Simulation summary

- GaHfN<sub>2</sub> (space group Pm): r2SCAN E<sub>f</sub> -1.3 eV/atom
- Au<sub>2</sub>F<sub>6</sub>O<sub>2</sub> (space group P-1): r2SCAN+rVV10 site magnetic moment (max.) 0.57 μB, saturation magnetic polarisation J<sub>s</sub> 0.00 T, E(lowest non-FM order) − E(FM) -8 meV per magnetic atom
- Co<sub>10</sub>GeNi<sub>5</sub>Pt<sub>4</sub> (space group P4/mmm): r2SCAN E<sub>f</sub> -0.1 eV/atom
- Cu<sub>2</sub>F<sub>6</sub>Fe (space group C2/c): r2SCAN+U E<sub>f</sub> -2.0 eV/atom
- V7Mn5C4 (space group P4/mmm): r2SCAN shear modulus 119 GPa, modulus of elasticity 285 GPa
- N<sub>2</sub>ScTi<sub>2</sub>(011) surface (space group Immm): r2SCAN work function φ 3.7 eV
- Cr<sub>2</sub>In<sub>2</sub>O<sub>7</sub> (space group C2/m): r2SCAN+U shear modulus 51 GPa, modulus of elasticity 137 GPa
- NbTe<sub>2</sub> (space group P6<sub>3</sub>/mmc): the RPA on formation and cohesion (on r2SCAN's orbitals) formation energy E<sub>f</sub> at the RPA level -0.52 eV/atom, RPA cohesive energy 4.32 eV/atom
- KLiV4O8 (space group C2/m): r2SCAN+U E<sub>f</sub> -2.4 eV/atom
- SrInAlO4 (space group P212121): r2SCAN net magnetic moment μ 0.0 Bohr magnetons per atom
- tetragonal Tl2HgSnTe4 (space group #121): r2SCAN+rVV10 mass per unit volume 7.90 g/cm3, E<sub>hull</sub> (compound itself excluded from the hull) -17 meV atom⁻¹, cohesive energy per atom 2.66 eV/atom
- BeC<sub>2</sub>F<sub>3</sub>Sc<sub>3</sub> (space group P6<sub>3</sub>mc): r2SCAN bulk modulus K 92 GPa
- BeLiP(001) surface (space group P4/nmm): r2SCAN E<sub>vac</sub> − E<sub>VBM</sub> 3.2 eV
- Ca<sub>3</sub>Co<sub>2</sub>O<sub>5</sub> (space group C2/m): r2SCAN+U average volume per atom 12 A^3/atom
- NbPdS<sub>3</sub> (space group Immm): r2SCAN+rVV10 average volume per atom 21 A^3/atom
- Co<sub>2</sub>CrSi<sub>2</sub>V (space group P-62m): r2SCAN E<sub>f</sub> -0.4 eV/atom
- Au2WSiTe5 (space group P-1): r2SCAN+rVV10 mass per unit volume 8.20 g/cm3, E<sub>hull</sub> (compound itself excluded from the hull) 139 meV atom⁻¹, cohesive energy per atom 3.69 eV/atom, density of states at the Fermi level 0.24 per eV per atom
- ReRu (space group P-6m2): r2SCAN E<sub>f</sub> -0.1 eV/atom
- ZrTi2Ni3As (space group Pmm2): r2SCAN (remark: the magnetic order is undecided) net magnetic moment μ 0.0 Bohr magnetons per atom
- K<sub>4</sub>Mo<sub>2</sub>O<sub>11</sub> (space group P1), without spin polarization: r2SCAN+rVV10 E<sub>f</sub> -1.8 eV/atom
- zinc-blende CGe (space group F-43m): r2SCAN net magnetic moment μ 0.0 Bohr magnetons per atom
- PSc (space group P6<sub>3</sub>/mmc): r2SCAN+rVV10 bulk modulus K 81 GPa
- Si<sub>5</sub>Y<sub>3</sub> (space group P2<sub>1</sub>/c), without spin polarization: r2SCAN average volume per atom 20 A^3/atom
- Nb<sub>2</sub>OTe<sub>2</sub> (space group P2/m): r2SCAN+rVV10 site magnetic moment (max.) 0.03 μB, saturation magnetic polarisation J<sub>s</sub> 0.01 T, magnitude of the spin polarization at the Fermi level 3 %